Task: estimate the RPBE//r²SCAN+rVV10 result for the reaction RuCl2(CO)* → RuCl2(CO)(g) at the added Ru atom (originally bonded to 3 Ru) on Ru(0001) with an adatom (1.57 nm² cell) (remark: not checked against measurements; a state may be metastable; another spin state is close in energy).
Answer: energy to desorb the etch product 2.54 eV

Task: estimate the LC-ωPBE-D3(BJ)/SMD//B3LYP-D4 with no outer waters result for the aqueous conversion of [Zr(C2H5NO2)(OH)2(H2O)4]²⁺ (distorted dodecahedral, singlet, ligand bound by 2 carboxyl O, protonated at amine N) to [Zr(C2H5NO2)(OH)2(H2O)5]²⁺ (dodecahedral, singlet, ligand bound by 1 carboxyl O, protonated at amine N) (balanced by liquid water; ligand, in any protonation state: glycinate) (remark: not checked against measurements).
Answer: standard Gibbs energy change (ΔG°, 25 °C) 18.6 kJ mol⁻¹

Q: What does r²SCAN ΔSCF on r²SCAN+rVV10 geometries give for a C atom (bonded to 3 H and C; one of 2 alike) of intact adsorbed acetylacetone (enol) on dried amorphous SiO2 surface with strained, exposed Si and a free OH density of 1.4 nm⁻² (surface coverage 0.69 nm⁻²) (remark: its lab check passed, but had no case like this; one small patch, and a learned potential made the glass; the surface is metastable, as it has a lower form; at best metastable, as a reacted form is lower)?
A: The C 1s core ionization energy (relative to the vacuum level of the surface with no adsorbate, calibrated using one experimental peak) is 291.33 eV.

Q: What does HISS give for an O vacancy near the interface of amorphous Al2O3 on amorphous InGaZn4O7 (0.4 Å into the amorphous Al2O3 from interface 2) (remark: one site in one model; a metastable level in HSE06; the same calculation in HSE06 missed its lab check)?
A: The thermodynamic transition level ε(+1/0) relative to the valence band maximum of amorphous InGaZn4O7 is 2.75 eV.

Task: estimate the detailed balance with unit sticking on optB88-vdW//rev-vdW-DF2 result for AlH2(N(CH3)2)* on Mo(110) (remark: the same calculation in rev-vdW-DF2 missed its lab check on binding energies).
Answer: log10 of the desorption rate constant in s⁻¹ at 200 °C -14.1, log10 of the desorption rate constant in s⁻¹ at 300 °C -8.5 and log10 of the desorption rate constant in s⁻¹ at 400 °C -4.6

Task: estimate the ωB97M-V//ωB97X-D3(BJ) result for gaseous TaF5(CO) (name: carbonylpentafluorotantalum).
Answer: F 2p weight in the hole orbital created by vertical ionization 100 % and rms radius of the orbital vacated by ionization without geometry relaxation 2.0 Å

Q: What does r²SCAN with half a core hole give for an O atom (neighbours Ga at 1.90 Å (which has 4 O), Ga at 1.92 Å (5 O), In at 2.07 Å (5 O)) in amorphous In-Ga mixed oxide with a molar In-to-Ga ratio of 1:1 (defect-free, melt-quenched sample 1, broadened by 1 eV, energy scale aligned to the experimental peak of ZnO) (remark: such values missed their lab check; a learned potential made the glass)?
A: The O K-edge XANES onset energy at σ = 0.25 Mb is 531.73 eV, the absorption-weighted mean photon energy ⟨E⟩ at the O K edge from 528 to 548 eV is 539.10 eV, the energy of the 1st of 4 peaks in the oxygen K-edge X-ray absorption spectrum is 535.0 eV, the O K-edge XAS peak position (peak 2 of 4) is 538.4 eV, the energy position of peak 3 of 4 in the O K-edge absorption spectrum is 540.9 eV and the O K-edge NEXAFS peak position (4th of 4) is 544.4 eV.

Q: What does scalar-relativistic LDA give for the isolated neutral V–Tc diatomic system (lowest electronic state found, relative to the separated-atom limit) (remark: not checked against measurements)?
A: The potential energy of interaction with the atoms 0.6 Å apart is 926.7 eV, the potential energy of interaction with the atoms 0.7 Å apart is 516.8 eV, the potential energy of interaction with the atoms 0.8 Å apart is 284.5 eV, the potential energy of interaction with the atoms 0.9 Å apart is 159.1 eV, the potential energy of interaction with the atoms 1 Å apart is 89.24 eV and the potential energy of interaction with the atoms 1.1 Å apart is 48.48 eV.

Task: estimate the rev-vdW-DF2 result for the reaction ScI2* → ScI* + I* on Al/Sc-terminated Al3Sc(111).
Answer: Sc-I bond length in the transition state (breaking bond) 4.44 Å, rigid-slab imaginary frequency at the first-order saddle point, given as a positive number 32 cm⁻¹, net atomic Bader charges summed over the adsorbate in the transition state -0.03 e and ZPE(TS) − ZPE(reactant state) -0.01 eV

Task: estimate the DFT-PBEsol result for polar orthorhombic (Pca21) Hf0.5Zr0.5O2 with Sr on 6.25% of the cation sites and compensating vacancies on 3.12% of the O sites ((111) film at 0% biaxial strain, one quasi-random Hf15Zr15Sr2O62 cell) (remark: not checked against measurements).
Answer: unit-cell edge length a 5.262 Å, b-axis length 5.042 Å and c lattice parameter 5.108 Å

Task: estimate the DFT (LDA) result for monoclinic (P21/c) ZrO2 (clamped to the polar phase's (111) plane at -3% biaxial strain, in its own lowest orientation) (remark: not checked against measurements).
Answer: εr^S (static, mean) 20.1, static permittivity normal to the film at fixed strain, with its long axis at about 55° to the film's normal, its twofold axis at about 55° to the film's normal and the normal within its acute angle 21.6, ε∞ (mean) 5.38, minimum principal value of the static relative permittivity tensor at fixed strain 15.8, middle principal static relative permittivity at fixed strain 20.4 and largest eigenvalue of the static dielectric tensor at fixed strain 24.1

Q: What does DFT-r2SCAN give for an O atom (neighbours Zn at 1.86 Å (which has 3 O), Zn at 1.90 Å (4 O), Zn at 1.94 Å (4 O); 2.72 Å from the defect) at an O vacancy holding one H (charge -1; as H on metal; the missing O was bonded to 1 In, 1 Ga and 1 Zn; nearest metals Ga at 2.1 Å, Zn at 2.3 Å, Zn at 3.1 Å, In at 3.4 Å and Zn at 3.5 Å) in amorphous multicomponent oxide with In, Ga and Zn cations in a mole ratio of 1:3:6 (remark: not checked against measurements; a learned potential made the glass; it may ionize in a larger cell; metals trap two of the electrons, and in HSE06 such forms are almost never as stable as charge +1; without the cell's charged background, about 0.2 eV higher per unit of positive charge; with the core hole its sign may differ)?
A: The initial-state contribution to the O 1s binding energy shift from the average over O atoms in the defect-free film is -0.14 eV and the change in the atom's initial-state O 1s binding energy on introducing the defect is 0.55 eV.

Q: What does harmonic transition-state theory on rev-vdW-DF2 give for the elementary step Ti(NH)Br* → TiNBr* + H* at the N/Ti-terminated (100) surface of TiN (remark: this method missed its lab check on barriers; the barrier may be too low, as DFT didn't follow the whole path)?
A: The lg(k_fwd/s⁻¹) at 200 °C is 3.6, the lg(k_fwd/s⁻¹) at 300 °C is 5.1, the lg(k_fwd/s⁻¹) at 400 °C is 6.2 and the log10 of the site-normalized backward rate constant in s⁻¹ at unit coverages, 300 °C is 12.9.

Q: What does DFT (LDA) give for Zn,O-codoped wurtzite GaN with 2.08% of the cation sites occupied by Zn and 2.08% of the anion sites by O (zero pressure, single Ga47ZnN47O SQS realization, uniform (no nucleation or domain walls) switching through the layered hexagonal structure)?
A: The Ps = ΔP/2 along the c axis is 135.5 μC/cm2.

Task: estimate the r²SCAN on HSE06 geometries result for F on O's site next to Mg on In's site in bixbyite In2O3 [Ia-3] (charge +1, spin 1/2, on the In site with 6 O at a mean 2.18 Å, about C1 symmetry, nucleus: O with 4 In at 2.14 to 2.30 Å, 2.7 Å from the atom with the most spin).
Answer: quadrupolar coupling constant χ of oxygen-17 -1.40 MHz and net spin within the atom's Voronoi cell 0.117 electrons

Task: estimate the DFT (LDA) result for a 0°-aligned HfSe2-on-GaSe heterobilayer in the AbbA CaB registry (stacking listed bottom to top, anions in uppercase, layers strained to a common in-plane lattice constant) (remark: not checked against measurements).
Answer: total energy with respect to AbbA BcA stacking 21.12 meV per unit cell, vdW gap d_vdW (atomic plane to atomic plane) 3.078 Å, potential step (top vacuum minus bottom vacuum) 43.0 mV, interlayer C-mode frequency (rigid-layer approximation) 10.4 cm⁻¹ and interlayer breathing frequency ωLB in the rigid-layer model 26.0 cm⁻¹

Q: What does r²SCAN ΔSCF on r²SCAN+rVV10 geometries give for an Al atom (in C4H10AlO; bonded to O and C, and to Si of the surface) of reacted AlMe2(OiPr) (split into C4H10AlO (on Si) and CH3 (on Si)) on bare Si(100), with buckled dimers (p(2×2)) (coverage 0.85 per nm²) (remark: not checked against measurements; other products may be lower)?
A: The Al 2p3/2 XPS chemical shift with respect to Al bound to O and 2 C in gas-phase dimethylaluminium isopropoxide is -0.18 eV, the initial-state part of the Al 2p3/2 shift (relative to Al bonded to O and 2 C in gaseous AlMe2(OiPr)) is 2.50 eV and the final-state (screening) part of the Al 2p3/2 shift (relative to Al bonded to O and 2 C in gaseous AlMe2(OiPr)) is -2.68 eV.

Task: estimate the transition-state theory on ωB97M(2)//PBE0-D3(BJ) result for the gas-phase reaction V(NtBu)(OiPr)3 → V(NtBu)H(OiPr)2 + Me2CO (remark: not checked against measurements; the saddle lies below the separated products).
Answer: log10 of the first-order rate coefficient at the high-pressure limit, in s⁻¹, at 200 °C -5.7, log10 of the first-order rate coefficient at the high-pressure limit, in s⁻¹, at 300 °C -2.3 and log10 of the first-order rate coefficient at the high-pressure limit, in s⁻¹, at 400 °C 0.2

Task: estimate the PBE0-D3(BJ) result for the gas-phase reaction InMe3(thf) → InMe3 + THF (thf: tetrahydrofuran) (remark: this method missed its lab check).
Answer: bond dissociation enthalpy, ΔH_298 51.0 kJ mol⁻¹ and entropy of reaction at 298 K and 1 bar 157 J/(mol K)

Q: What does PBE0-D3(BJ)//ωB97X-D3(BJ) give for the product-complex minimum on the gas-phase potential energy surface for SiCl3(CH2CH2CH3) + Si(O)(OSiH3)3 → SiCl3(CH2CH2CH2) + Si(OH)(OSiH3)3 (doublet; second reactant: a molecular model of a non-bridging oxygen, which is an Si-O radical; surface modeled: silica) (remark: not checked against measurements)?
A: The H(298 K) − ΣH(free reactants, 298 K) is -116.0 kJ mol⁻¹.

Task: estimate the r²SCAN+rVV10 result for a shorted capacitor of tetragonal (P4mm) PbTiO3 (001) between RuO2-ended SrRuO3(001) electrodes (17 cation planes thick, ending in PbO, cubic perovskite SrRuO3 strained to fit the film, abrupt single-domain model, with Sr in place of all the outermost cations at its top interface, polarized away from the top interface, planes counted from the interface that the polarization points away from) (remark: not checked against measurements).
Answer: mean net Bader charge on the cations of cation layer 1 1.62 e, mean net Bader charge on the cations of cation layer 2 2.31 e, mean net Bader charge on the cations of cation layer 3 1.44 e, mean net Bader charge on the cations of cation layer 4 2.32 e, mean net Bader charge on the cations of cation layer 5 1.44 e and mean net Bader charge on the cations of cation layer 6 2.32 e

Task: estimate the r²SCAN-D4//ωB97X-D3(BJ) result for the OCH2CF3⁺ (rearranged structure) + TiCl3⁻ ion-pair channel of electron collisions with TiCl3(OCH2CF3) in the gas phase (remark: not checked against measurements).
Answer: thermochemical threshold at 0 K 10.24 eV

Task: estimate the RPBE//rev-vdW-DF2 result for Ta(CH3)(NH3)Cl2* → Ta(NH3)Cl2* + CH3* on the N-terminated ε-TaN(10-11) surface (remark: this method puts whole depositions too far uphill).
Answer: energy change of the surface reaction, each species adsorbed on its own -0.76 eV

Task: estimate the r²SCAN+rVV10 result for P42/nmc HfO2 containing 3.12 cation% Y, 3.12 cation% Sc and compensating vacancies on 1.56% of O sites (σ = 0, single SQS configuration, Hf30YScO63) (remark: not checked against measurements; the tetragonal cell is distorted, and is tetragonal only on average).
Answer: shortest lattice parameter of the pseudocubic cell 5.057 Å, middle pseudocubic lattice parameter 5.083 Å and pseudocubic long-axis length 5.166 Å